{"compound": "RbZn4P3", "space_group": "R-3m", "method": "MACE-MPA-0 (machine-learned potential)", "shear modulus (Hill average) [GPa]": 22.37, "Young's modulus (Hill average) [GPa]": 57.64, "elastic constant C11 [GPa]": 93.41, "elastic constant C12 [GPa]": 39.65, "elastic constant C13 [GPa]": 24.11, "elastic constant C33 [GPa]": 60.95}